Computed values

We ran MACE-MPA-0 (machine-learned potential) on RbPb₂AsBr₂ (space group #187) and found that its c44 is 13.45 GPa, its polycrystalline Poisson's ratio ν (Hill average) is 0.301, its vL (polycrystal) is 2.579 km/s, its polycrystalline transverse sound velocity is 1.375 km/s and its Debye temperature from elastic constants is 139.4 K.
When Ga₇AsSb₆ (space group #160) is calculated with MACE-MPA-0 (machine-learned potential), the c44 is 22.26 GPa, the polycrystalline Poisson's ratio ν (Hill average) is 0.281 and the Vickers hardness predicted by an empirical model is 3.848 GPa.
When ordered In₀.₅Ga₀.₅Sb (space group #156) is calculated with PET-OMat-S (machine-learned potential), the c44 is 17.80 GPa, the polycrystalline Poisson's ratio ν (Hill average) is 0.272, the Vickers hardness predicted by an empirical model is 3.152 GPa, the vL (polycrystal) is 3.537 km/s, the polycrystalline transverse sound velocity is 1.980 km/s and the Debye temperature from elastic constants is 203.8 K.
We ran PET-MAD-S 1.6 (machine-learned potential) on ordered Hf₀.₅Zr₀.₅N (space group #187) and found that its c44 is 148.4 GPa and its polycrystalline Poisson's ratio ν (Hill average) is 0.194.
We ran MACE-MPA-0 (machine-learned potential) on Ta2NbN3 (space group P-6) and found that its c44 is 95.96 GPa.
We ran GGA-PBE on In₃Al₂As₄Sb (space group #160) and found that its c44 is 24.44 GPa.
We ran SevenNet-l3i5 (machine-learned potential) on Cu₃Ni₃Se₅S (space group #156) and found that its c44 is 6.70 GPa and its frequency of the highest optical mode at Γ in the computed cell is 261.2 cm-1.
We ran SevenNet-0 (machine-learned potential) on LiI3O8 (space group P-4) and found that its c44 is 6.92 GPa, its frequency of the highest optical mode at Γ in the computed cell is 771.3 cm-1, its polycrystalline Poisson's ratio ν (Hill average) is 0.298, its vL (polycrystal) is 2.604 km/s, its polycrystalline transverse sound velocity is 1.396 km/s and its Debye temperature from elastic constants is 184.8 K.